| Formula | Case | Theory | Remark | Result |
|---|---|---|---|---|
| indium zinc oxide (amorphous, 2 In per 1 Zn) | O atom (bonded to 4 In; 3.00 Å from the defect) at an O vacancy holding one H (charge +1; as H on metal; the missing O was bonded to 3 In and 1 Zn; nearest metals In at 1.9 Å, In at 2.3 Å, In at 2.3 Å, Zn at 2.7 Å and In at 3.3 Å) | LAK on r2SCAN geometries | such values missed their lab check; a learned potential made the glass | nuclear quadrupole coupling constant C_Q of ¹⁷O 2.31 MHz |
| adsorbed Ti monomer on Ir(111) stretched biaxially by 3% | - | r2SCAN+rVV10 | this method missed its lab check on metal adatoms; the program warned about an electronic state | adsorption energy relative to the free atom (negative = bound) -6.789 eV |
| indium zinc oxide (amorphous, 5 In per 1 Zn) | O atom (bonded to 2 In and 2 Zn; 3.38 Å from the defect) at interstitial H (charge -1; as a hydroxyl; nearest metals Zn at 2.5 Å, Zn at 2.7 Å, In at 2.8 Å, In at 2.8 Å and In at 2.9 Å) | LAK on r2SCAN geometries | such values missed their lab check; a learned potential made the glass; it may ionize in a larger cell; metals trap two of the electrons, and in HSE06 such forms are almost never as stable as charge +1 | nuclear quadrupole coupling constant C_Q of ¹⁷O -2.85 MHz |
| aqueous cleavage of the Si-O bond of Si(OH)2F-OH by F⁻ with NH4⁺ | explicit solvation by 3 extra waters, 1 molar etchant in preassociated form, associative channel | LC-ωPBE-D3(BJ)/SMD//B3LYP-D4 | this method missed its lab check; the change with temperature is unreliable | log10 of the per-bond transition state theory rate in s⁻¹ at 80 °C with 1 M preformed etchant complex 3.0 |